HfNiZn5 in P4/mmm, (100) surface, ending in HfNiZn2 over 3 Zn and, on the other side, ending in 3 Zn over HfNiZn2 by r²SCAN => mean surface excess energy per unit area 1.58 J m⁻², directionally averaged mean tensile surface stress f 0.4 N/m
beta-MgMoO4 in C2/m, interstitial O, in the growth that favours it most by r²SCAN with HSE06 band edges (remark: further charges may be stable) => defect formation energy of the +2 charge state for EF at the valence band edge 0.68 eV, defect formation energy of the +1 charge state for EF at the valence band edge 1.04 eV, defect formation energy of the 0 charge state for EF at the valence band edge 2.71 eV, defect formation energy of the -1 charge state for EF at the valence band edge 5.78 eV, defect formation energy of the -2 charge state for EF at the valence band edge 8.78 eV
ZrTa2Te6 in C2/m by r²SCAN+rVV10 => layer thickness between outermost atomic planes 3.63 Å, relaxation strain of the exfoliated layer 0.0 %, repeat distance per layer in the bulk 6.85 Å, shortest interlayer contact 3.86 Å
La2Mn2O3Se2 in I4/mmm, (101) surface, ending in MnO over La, from the bulk band edges by r²SCAN => CBM depth below vacuum 1.9 eV
(100)-oriented L10 NiCu surface in P4/mmm, terminated by half a layer of Ni, with Cu beneath by r²SCAN => specific surface energy 2.1 J m⁻²
(111)-oriented B1 ScS surface, terminated by half a layer of Sc, with S beneath by r²SCAN => vertical relaxation of surface scandium (negative towards the centre of the slab) -0.33 Å
Sr4Fe4O11 in Cmmm by r²SCAN+U => E above hull 0.0 meV per atom, ρ 5.37 g/cc
MgSeO4 in Cmcm, Cr replacing Mg, in equilibrium with the phases into which the crystal would decompose by r²SCAN with HSE06 band edges => defect formation energy of the -4 charge state for EF at the valence band edge 20.65 eV
(0001)-oriented ScHCl surface in R-3m, Cl-terminated, with Sc beneath by r²SCAN+rVV10 => E_vac − EF 3.8 eV
(11-20)-oriented wurtzite MnS surface, MnS-terminated, with MnS beneath by r²SCAN => local moment on the manganese atoms nearest the surface 4.06 μB
Sr4SnO6 in R-3c, (10-11) surface, ending in Sr over O, from the bulk band edges by r²SCAN => IP 4.7 eV
w-AlN, complex of B replacing Al and Be replacing Al by PBE0 (remark: the host may rearrange around B_Al–Be_Al(+1)) => (0/1+) defect level above the top of the valence band 0.65 eV
YTi0.625V0.375O3 in Pnma, random alloy by r²SCAN+U => average magnitude of the local Ti spin moment (atomic spheres) 0.35 μB, average magnitude of the local V spin moment (atomic spheres) 2.04 μB
Y3NiPt2Zn3 in P-62m, (10-10) surface, ending in half a plane of Zn over Pt and, on the other side, ending in half a plane of Zn over YNiZn by r²SCAN => mean surface excess energy per unit area 1.34 J m⁻², directionally averaged mean tensile surface stress f 0.3 N/m
high-temperature clinoenstatite (MgSiO3) in C2/c, interstitial H by r²SCAN with HSE06 band edges => (1−/1+) defect level above the top of the valence band 4.54 eV, (1−/1+) defect level below the bottom of the conduction band 2.05 eV
beta-Si3N4, complex of C replacing N and O replacing N by HSE06 (remark: C_N–O_N(-2) has rearranged away from the named sites; the host may rearrange around C_N–O_N(-2); the host may rearrange around O_N(-3); some electrons of O_N(-3) may be the host's own) => binding energy (positive = bound) for n-type limit, EF = Ec -1.51 eV
(121)-oriented LuAlO3 surface in Imma, terminated by 2 O, with O beneath, from the bulk band edges by r²SCAN => IP 7.1 eV
α-quartz SiO2 in P3221, B on Si's site next to B on Si's site by HSE06 => defect magnetic moment μ in the q = -1 state 1 μB, defect magnetic moment μ in the q = -2 state 0 μB
La3HfBi5 in P63/mcm, Hf_La–La_Hf double antisite, charge: 0 by r²SCAN+rVV10 => antisite pair formation energy (nearby sites) 2.68 eV
MgHgSe2 in P-4m2, Se vacancy, in the growth that favours it most by r²SCAN+rVV10 with HSE06 band edges => formation energy (EF = Eg/2) 1.66 eV
(110)-oriented Mg2Pt surface in I4/mcm, terminated by 2 Mg, with Mg beneath by r²SCAN => E_vac − EF 3.6 eV
Ag2GaAlTe4 in I-4, Ga on Ag's site, site 2a at 0 0 0, in the growth that favours it most by r²SCAN+rVV10 with HSE06 band edges (remark: further charges may be stable) => formation energy (EF = Eg/2) 1.31 eV
wurtzite GaN in P63mc, Be on Ga's site next to Mn on Ga's site by HSE06 => binding energy (positive = bound) for Be(Ga)^{1-} + Mn(Ga)^{2+} → (Be(Ga)–Mn(Ga))^{1+} 1.09 eV, binding energy (positive = bound) for Be(Ga)^{1-} + Mn(Ga)^{1+} → (Be(Ga)–Mn(Ga))^{0} 0.57 eV, binding energy (positive = bound) for Be(Ga)^{1-} + Mn(Ga)^{0} → (Be(Ga)–Mn(Ga))^{1-} 0.10 eV, binding energy (positive = bound) for Be(Ga)^{1-} + Mn(Ga)^{1-} → (Be(Ga)–Mn(Ga))^{2-} -0.44 eV
(110)-oriented CdAs2 surface in I4122, terminated by half a layer of Cd, with 2 As beneath, from the bulk band edges by HSE06 => CBM depth below vacuum 3.6 eV
(100)-oriented CsSO3F surface in P21/c, O-terminated, with O and CsS beneath, from the bulk band edges by r²SCAN => IP 7.4 eV
scheelite-type CaMoO4 in I41/a, Mn on Mo's site by DD-RSH-CAM (remark: further charges may be stable) => 300 K emission peak width (FWHM) for capture of a CBM electron by the 0 charge state 0.72 eV
Heusler Ru2TiSn in Fm-3m, (100) surface, ending in half a plane of Ru over TiSn, from the bulk band edges by HSE06 => IP 3.0 eV
AlGeO3 in P-31m, (11-20) surface, ending in 2 O over O, from the bulk band edges by r²SCAN => CBM depth below vacuum 4.4 eV
(001)-oriented SrCo4O8 surface in C2/m, terminated by half a layer of Sr, with 4 O beneath by r²SCAN+U => specific surface energy 0.9 J m⁻²
HfS3 in Cmcm, Hf vacancy by r²SCAN+rVV10 with HSE06 band edges (remark: further charges may be stable) => (1+/2+) defect level above the top of the valence band 0.15 eV, (1+/2+) defect level below the bottom of the conduction band 1.64 eV, (1−/1+) defect level above the top of the valence band 0.63 eV, (1−/1+) defect level below the bottom of the conduction band 1.16 eV, (2−/1−) defect level above the top of the valence band 1.30 eV, (2−/1−) defect level below the bottom of the conduction band 0.49 eV
(001)-oriented Te3SeO8 surface in P-1, O-terminated, with Se beneath, from the bulk band edges by HSE06 => CBM depth below vacuum 2.8 eV
OsGa3 in P42/mnm, Os vacancy, in the growth that favours it most by r²SCAN with HSE06 band edges => defect formation energy of the 0 charge state for EF at the valence band edge 2.16 eV, defect formation energy of the -2 charge state for EF at the valence band edge 3.53 eV, defect formation energy of the -3 charge state for EF at the valence band edge 5.06 eV, defect formation energy of the -4 charge state for EF at the valence band edge 6.71 eV